Task: estimate the GGA-PBEsol result for the band of the symmetric Si-O stretch of OH bonded to Si (one mode per cell) at the reacting site before the step O-H* + (O)2Hf(NEtMe)2* → (O)3Hf(NEtMe)* + HNEtMe (earlier: Hf(NEtMe)4 binds at O-H and loses NEtMe as HNEtMe, then the grafted group loses NEtMe as HNEtMe to another O-H) on a-SiO2 terminated by OH at an areal density of 4.1 nm⁻² (slab model with a cell area of 1.5 nm²) (remark: one small patch, and a learned potential made the glass).
Answer: d_avg of the bonds involved in the stretching mode 1.631 Å

Task: estimate the rev-vdW-DF2 result for the band of the C-H stretch of CH3 bonded to N (the lower in wavenumber of 2 such; one mode per cell) at the reacting site after the step SiMe3(NMe2) → SiMe3* + NMe2* on pristine InAs(110) (slab model with a cell area of 1.6 nm²) (remark: the product may have lower forms).
Answer: d_avg of the bonds involved in the stretching mode 1.115 Å

Q: What does r2SCAN+rVV10 give for the band of the antisymmetric Si-C stretch of CH3 bonded to Si (mixed with the rock of CH3 bonded to Si; 2 modes per cell) at the reacting site after the step O-H* + SiMe3(NMe2) → O-SiMe3* + HNMe2 on a-InGaZnO4 terminated by OH at an areal density of 6.9 nm⁻² (slab model with a cell area of 1.2 nm²) (remark: one small patch, and a learned potential made the glass; the product may have lower forms)?
A: The d_avg of the bonds involved in the stretching mode is 1.868 Å, the Cartesian spring constant between the bonded atoms along the internuclear axis is 14.7 eV/Å² and the participation of the named motion in the band is 51 %.

Task: estimate the GGA-PBEsol result for the band of the symmetric Mo-O stretch of O bonded to In and Mo (one mode per cell) at the reacting site after the step MoO2Cl2 → MoO2Cl* + Cl* on bare InP(110) (1.5 nm² cell) (remark: the product may have lower forms).
Answer: d_avg of the bonds involved in the stretching mode 1.724 Å